1. MgO [Fm-3m], missing magnesium atom (V_Mg), charge -1, spin 1/2, about C4v symmetry, nucleus: Mg with 6 O at 2.02 to 2.15 Å, 2.15 Å from the atom with the most spin, mean of 4 alike: PBEsol on HSE06 geometries (remark: HSE06, which gave the structure, may spread the hole too far) e²qQ/h for ²⁵Mg 1.53 MHz, N↑ − N↓ in the atom's Voronoi cell -0.004 electrons